Computed values

PBEsol run on K3 Mg1 P2 Rb1 [R3m, rhombohedral] finished: average electron effective mass = 0.22 m₀
r2SCAN+D3(BJ) run on carbon ditelluride [P42/mnm, tetragonal], at a pressure of 0.5 GPa finished: average electron effective mass = 0.57 m₀
PBEsol run on Mg5SSeTe3 [R3m], -1.2% uniaxial strain along [1-100] finished: average electron effective mass = 0.20 m₀
r2SCAN run on Mg6RuS6O2 [I4/mmm] finished: average electron effective mass = 2.12 m₀
GFN1-xTB (tight binding) run on B7N4P3 [I-4m2], +3% uniaxial strain along [100] finished: average electron effective mass = 1.84 m₀
TASK run on Ba1 Cl1 O6 Rh1 [P312, trigonal] finished: average electron effective mass = 1.80 m₀
PBEsol run on B2 In2 N5 Sc1 [Cm, monoclinic], constrained to the In2AlB2N5 lattice finished: average electron effective mass = 0.39 m₀
PBEsol run on Hf1 Pt1 S8 Sn2 [C2/m, monoclinic] (remark: doubtful) finished: average electron effective mass = 0.39 m₀
mTASK run on magnesium orthogermanate [C2/m, monoclinic] finished: average electron effective mass = 0.40 m₀
r2SCAN run on Cd1 P4 Sc4 Se1 [R3m, rhombohedral] finished: average electron effective mass = 3.07 m₀
HSE06 run on monoclinic aluminium niobate [C2/m, monoclinic] (remark: doubtful) finished: average electron effective mass = 1.27 m₀
WC run on Au1 P1 Sr2 [R3m, rhombohedral] finished: average electron effective mass = 0.40 m₀